DFT results

BEEF-vdW gives the (11-20) surface of CaLaAsSe (R3m) (8.6 Å film) an E$_{vac}$ − E$_{VBM}$ of 4.2 eV. HSE06 hybrid DFT gives the monoclinic GaCsSe$_2$ (001) surface (C2/c, No. 15) (t$_{film}$ = 11.3 Å) an E$_{vac}$ − E$_{VBM}$ of 5.7 eV. r2SCAN meta-GGA gives the monoclinic MnCuSrSe$_3$ (010) surface (P2$_1$/m, No. 11) (t$_{film}$ = 3.9 Å) an E$_{vac}$ − E$_{VBM}$ of 5.0 eV. r2SCAN+D3(BJ) gives the tetragonal CdCN$_2$ (110) surface (I$\bar{4}$2d, No. 122) (t$_{film}$ = 6.9 Å) an E$_{vac}$ − E$_{VBM}$ of 6.2 eV. PBEsol+U predicts that the (010) surface of Cu2SiSe3 (Cc) (17.4 Å film) has an E$_{vac}$ − E$_{VBM}$ of 5.3 eV. rev-vdW-DF2 gives the (100) surface of GaAlSb2 (Pmn21) (8.7 Å film) an E$_{vac}$ − E$_{VBM}$ of 5.1 eV. r2SCAN+D3(BJ) predicts that a sheet of Sb2SSeTe (C2/m) (2 layers) has an E$_{vac}$ − E$_{VBM}$ of 5.0 eV. BEEF-vdW predicts that the (010) surface of σ-Ni2P2O7 (P21/c) (9.8 Å film) (remark: not the ground state) has an E$_{vac}$ − E$_{VBM}$ of 7.0 eV. HISS gives the (10-10) surface of MgCdZnSe3 (P63mc) (7.2 Å film) an E$_{vac}$ − E$_{VBM}$ of 6.6 eV. r2SCAN+D3(BJ) predicts that a 2D sheet of triclinic YPSe$_4$ (P$\bar{1}$, No. 2) (1-layer-thick film) has an E$_{vac}$ − E$_{VBM}$ of 6.3 eV. vdW-DF2 predicts that the monoclinic InHg$_2$Se (010) surface (C2/m, No. 12) (t$_{film}$ = 10.2 Å) has an E$_{vac}$ − E$_{VBM}$ of 4.3 eV. HSE06 hybrid DFT gives the rhombohedral KAsF$_6$ (11$\bar{2}$0) surface (R$\bar{3}$m, No. 166) (t$_{film}$ = 3.7 Å) an E$_{vac}$ − E$_{VBM}$ of 11.0 eV.